{"compound": "clean GaN(10-10) surface with one substitutional scandium atom at the nearest like top-layer site not directly bonded to the reacting site", "system": "reaction NH3(g) → NH2* + H* (dissociative adsorption; NH2 goes to the Ga atom and H to the N atom) at two bonded surface atoms (bare Ga and bare N), 1.32 nm² cell", "method": "transition-state theory on ωB97M-V//r²SCAN+rVV10", "remark": "r2SCAN+rVV10 missed its lab check on barriers; the adsorbed state is at another site", "common logarithm of the rate constant in s⁻¹ for the adsorbed reactant to cross the barrier at 700 °C": 8.7, "common logarithm of the rate constant in s⁻¹ for the adsorbed reactant to cross the barrier at 900 °C": 9.5, "common logarithm of the rate constant in s⁻¹ for the adsorbed reactant to cross the barrier at 1100 °C": 10.1}
{"compound": "pristine (101) facet of anatase TiO2", "system": "etch step *OH + *OH → *O + H2O(g) (H2O forming from OH and a neighbouring OH; once the site has reacted with 2 HF), 1.16 nm² cell", "method": "transition-state theory on rev-vdW-DF2//r²SCAN+rVV10", "remark": "not checked against measurements; the initial surface may have a lower form; the products lie above the transition state", "log10 of the rate coefficient for barrier crossing in s⁻¹ at 25 °C": 3.7, "log10 of the rate coefficient for barrier crossing in s⁻¹ at 250 °C": 7.3, "log10 of the rate coefficient for barrier crossing in s⁻¹ at 600 °C": 9.1}
{"compound": "F-terminated Si(110) (one F per surface Si atom)", "system": "etch step (*Si)SiF3 → *SiF + SiF2(g) (SiF2 leaving; once the site has reacted with 2 F2), 1.25 nm² cell", "method": "transition-state theory on HSE06-D3(BJ)//r²SCAN+rVV10 with a ωB97M-V cluster correction", "remark": "r2SCAN+rVV10 missed its lab check on barriers", "log10 rate constant for passage through the transition state (s⁻¹, T = 25 °C)": -12.3, "log10 rate constant for passage through the transition state (s⁻¹, T = 250 °C)": -1.4, "log10 rate constant for passage through the transition state (s⁻¹, T = 600 °C)": 4.4}
{"compound": "H-covered In0.25Ga0.75N(0001)", "system": "reaction Mg(C5H5)2(g) + H* → MgC5H5* + C5H6(g) (exchange with a surface group; the molecule's C atom bonds to the surface group's H atom, and the rest of the molecule stays on the surface) at a surface Ga atom, H on three top atoms in four, 1.11 nm² cell", "method": "transition-state theory on r²SCAN+rVV10", "remark": "not checked against measurements; one random arrangement of the alloy; the products lie above the transition state", "common logarithm of the rate constant in s⁻¹ for going from an intermediate over the barrier at 700 °C": 7.1, "common logarithm of the rate constant in s⁻¹ for going from an intermediate over the barrier at 900 °C": 8.1, "common logarithm of the rate constant in s⁻¹ for going from an intermediate over the barrier at 1100 °C": 8.9}
{"compound": "(0001) surface of β-Si3N4 with 6.0 NH2 nm⁻² and 6.0 NH nm⁻²", "system": "etch step (*N)2(*NH)SiF + H2O(g) + H2O(g) → (*N)2SiF(OH)···*NH2 + H2O(g) (H2O adding across the Si-N back bond (to *NH), with a second H2O as the proton's relay), 1.50 nm² cell", "method": "transition-state theory on RPBE//r²SCAN+rVV10", "remark": "r2SCAN+rVV10 missed its lab check on barriers; a lower path may exist", "lg(k/s⁻¹) at 25 °C, reactant already adsorbed": -24.3, "lg(k/s⁻¹) at 250 °C, reactant already adsorbed": -9.0}
{"compound": "InAs(110) surface without adsorbates", "system": "reaction P (adatom) + As (top layer) → P (top layer) + As (adatom) (an adatom's exchange into the top layer), 1.57 nm² cell", "method": "transition-state theory on HSE06-D3(BJ)//r²SCAN+rVV10", "remark": "not checked against measurements; a lower path may exist", "log10 of the rate coefficient for crossing the barrier, in s⁻¹, at 400 °C": 8.6, "log10 of the rate coefficient for crossing the barrier, in s⁻¹, at 550 °C": 9.3, "log10 of the rate coefficient for crossing the barrier, in s⁻¹, at 700 °C": 9.8}
{"compound": "otherwise H-covered Si0.75Ge0.25(001)-2×1, strained to the lattice of Si (−1.0%)", "system": "reaction SiH2Cl2(g) → SiH2Cl* + Cl* (dissociative adsorption) at the two atoms of one dimer (bare Si and bare Si), 2.36 nm² cell", "method": "transition-state theory on r²SCAN+rVV10", "remark": "this method missed its lab check on barriers; one random arrangement of the alloy", "common logarithm of the rate constant in s⁻¹ for the adsorbed reactant to cross the barrier at 800 °C": 11.5, "common logarithm of the rate constant in s⁻¹ for the adsorbed reactant to cross the barrier at 1000 °C": 11.5}
{"compound": "stepped (0001) surface of 4H-SiC (bilayer step height), all other surface sites capped by H", "system": "reaction Al(CH3)3(g) → Al(CH3)2* + CH3* (dissociative adsorption) at two neighbouring atoms of a step's edge (bare C and bare C), 2.62 nm² cell", "method": "transition-state theory on rev-vdW-DF2//r²SCAN+rVV10", "remark": "r2SCAN+rVV10 missed its lab check on barriers; a barrierless path may exist; a lower path may exist; a spin crossing wasn't calculated; its electronic state is in doubt", "common logarithm of the rate constant in s⁻¹ for the adsorbed reactant to cross the barrier at 1100 °C": 9.3, "common logarithm of the rate constant in s⁻¹ for the adsorbed reactant to cross the barrier at 1350 °C": 9.8}
{"compound": "OH-terminated α-cristobalite SiO2(101), 4.9 single SiOH/nm²", "system": "reaction O-H* + AlCl3 → O-AlCl2* + HCl (first ligand exchange), 1.63 nm² cell", "method": "transition-state theory on rev-vdW-DF2//r²SCAN+rVV10", "remark": "r2SCAN+rVV10 missed its lab check on barriers; a lower path may exist", "common logarithm of the rate constant in s⁻¹ for the adsorbed reactant to cross the barrier at 100 °C": 4.1, "common logarithm of the rate constant in s⁻¹ for the adsorbed reactant to cross the barrier at 200 °C": 5.7, "common logarithm of the rate constant in s⁻¹ for the adsorbed reactant to cross the barrier at 300 °C": 6.8, "common logarithm of the rate constant in s⁻¹ for the adsorbed reactant to cross the barrier at 400 °C": 7.6}
{"compound": "otherwise H-terminated Si(110)", "system": "reaction SiH2Cl2(g) → SiHCl2* + H* (dissociative adsorption; SiHCl2 goes to the Ge atom and H to the Si atom) at two bonded surface atoms (bare Si and bare Ge), 1.25 nm² cell", "method": "transition-state theory on rev-vdW-DF2//r²SCAN+rVV10", "remark": "r2SCAN+rVV10 missed its lab check on barriers", "common logarithm of the rate constant in s⁻¹ for the adsorbed reactant to cross the barrier at 800 °C": 9.6, "common logarithm of the rate constant in s⁻¹ for the adsorbed reactant to cross the barrier at 1000 °C": 9.9}
{"compound": "otherwise clean Ge(001)-2×1, strained by −1.5% in its plane", "system": "reaction H* + H* → H2(g) (recombinative desorption) at neighbouring atoms of two dimers in one row (Ge-H and Ge-H), 2.48 nm² cell", "method": "transition-state theory on HSE06-D3(BJ)//r²SCAN+rVV10", "remark": "r2SCAN+rVV10 missed its lab check on barriers", "log10 of the rate coefficient for crossing the barrier, in s⁻¹, at 300 °C": 0.3, "log10 of the rate coefficient for crossing the barrier, in s⁻¹, at 400 °C": 2.3, "log10 of the rate coefficient for crossing the barrier, in s⁻¹, at 500 °C": 3.7}
{"compound": "amorphous InGaZnO4 surface bearing 6.9 OH groups per nm²", "system": "reaction O-H* + O-SiH3* → (O)2SiH2* + H2 (later ligand exchange; following O-H* + SiH3(NiPr2) → O-SiH3* + HNiPr2; the grafted Si is bonded to one O of the surface), 1.16 nm² cell", "method": "transition-state theory on HSE06-D3(BJ)//r²SCAN+rVV10", "remark": "r2SCAN+rVV10 missed its lab check on barriers; a higher saddle may lie on the way; may be largely strain; one patch of a glass that a learned potential made", "log10 of the rate coefficient for crossing the barrier, in s⁻¹, at 100 °C": -3.5, "log10 of the rate coefficient for crossing the barrier, in s⁻¹, at 200 °C": -0.4, "log10 of the rate coefficient for crossing the barrier, in s⁻¹, at 300 °C": 1.6, "log10 of the rate coefficient for crossing the barrier, in s⁻¹, at 400 °C": 3.0}
{"compound": "hydroxylated alpha-Al2O3 (0001) surface with 15.3 bridging OH groups per square nanometre", "system": "reaction (O)2AlMe* + H2O → (O)2Al(OH)* + CH4 (co-reactant's ligand exchange; following O-H* + AlMe3 → O-AlMe2* + CH4 and then O-H* + O-AlMe2* → (O)2AlMe* + CH4; the grafted Al is bonded to one Al, two O and one OH of the surface), 1.37 nm² cell", "method": "transition-state theory on rev-vdW-DF2//r²SCAN+rVV10", "remark": "r2SCAN+rVV10 missed its lab check on barriers; a higher saddle may lie on the way", "common logarithm of the rate constant in s⁻¹ for the adsorbed reactant to cross the barrier at 300 °C": 1.5, "common logarithm of the rate constant in s⁻¹ for the adsorbed reactant to cross the barrier at 400 °C": 3.0}
{"compound": "bare bixbyite-type In2O3(111)", "system": "ligand transfer O* + BF3 → O-BF2* + F*, which hands F to a top In atom (originally bonded to 5 O), 1.78 nm² cell", "method": "transition-state theory on rev-vdW-DF2//r²SCAN+rVV10", "remark": "not checked against measurements; the ligand ends on another atom", "lg(k/s⁻¹) at 150 °C, reactant already adsorbed": 9.0, "lg(k/s⁻¹) at 250 °C, reactant already adsorbed": 9.9, "lg(k/s⁻¹) at 350 °C, reactant already adsorbed": 10.5}
{"compound": "AlN(10-10) surface terminated by one NH2 per top-layer Al and one H per top-layer N", "system": "reaction N-H* + SiH(NMe2)3 → N-SiH(NMe2)2* + HNMe2 (first ligand exchange), 0.93 nm² cell", "method": "transition-state theory on ωB97M-V//r²SCAN+rVV10", "remark": "r2SCAN+rVV10 missed its lab check on barriers; other bonds change too", "common logarithm of the rate constant in s⁻¹ for the adsorbed reactant to cross the barrier at 100 °C": -6.9, "common logarithm of the rate constant in s⁻¹ for the adsorbed reactant to cross the barrier at 200 °C": -2.9, "common logarithm of the rate constant in s⁻¹ for the adsorbed reactant to cross the barrier at 300 °C": -0.3, "common logarithm of the rate constant in s⁻¹ for the adsorbed reactant to cross the barrier at 400 °C": 1.6}
{"compound": "GaN(10-10), with one OH on each top Ga and one H on each top N", "system": "etch step *Ga + *OH + HF(g) + HF(g) → *Ga-F + HF(g) + H2O(g) (HF turning OH into H2O, with a second HF as the proton's relay), 0.99 nm² cell", "method": "transition-state theory on rev-vdW-DF2//r²SCAN+rVV10", "remark": "not checked against measurements; a higher saddle may lie on the way; the products lie above the transition state; the saddle covers only a later part of the step", "log₁₀ k at 25 °C (barrier crossing from the start of the path, k in s⁻¹)": 9.3, "log₁₀ k at 250 °C (barrier crossing from the start of the path, k in s⁻¹)": 10.5, "log₁₀ k at 600 °C (barrier crossing from the start of the path, k in s⁻¹)": 11.1}
{"compound": "fluorinated (-111)-oriented slab of monoclinic ZrO2 with 18.0 × 10¹⁴ fluorine atoms per cm²", "system": "ligand transfer F* + Ga(NMe2)3 → NMe2* + GaF(NMe2)2, which hands NMe2 to a top Zr atom (originally bonded to 5 F and 3 O), 1.33 nm² cell", "method": "transition-state theory on rev-vdW-DF2//r²SCAN+rVV10", "remark": "r2SCAN+rVV10 missed its lab check on barriers; a higher saddle may lie on the way; a lower path may exist; the products lie above the transition state; the starting site has a lower form; the surface is metastable, as it has a lower form", "lg(k/s⁻¹) at 150 °C, reactant already adsorbed": 8.3, "lg(k/s⁻¹) at 250 °C, reactant already adsorbed": 9.3, "lg(k/s⁻¹) at 350 °C, reactant already adsorbed": 9.9}
{"compound": "clean (111) surface of Rh", "system": "reaction N2H4 → NHNH2* + H* (dissociative adsorption), 0.99 nm² cell", "method": "transition-state theory on r²SCAN+rVV10", "remark": "this method missed its lab check on barriers; r2SCAN+rVV10's magnetism here may be an artefact", "common logarithm of the rate constant in s⁻¹ for the adsorbed reactant to cross the barrier at 100 °C": 3.7, "common logarithm of the rate constant in s⁻¹ for the adsorbed reactant to cross the barrier at 200 °C": 5.7, "common logarithm of the rate constant in s⁻¹ for the adsorbed reactant to cross the barrier at 300 °C": 7.0, "common logarithm of the rate constant in s⁻¹ for the adsorbed reactant to cross the barrier at 400 °C": 7.9}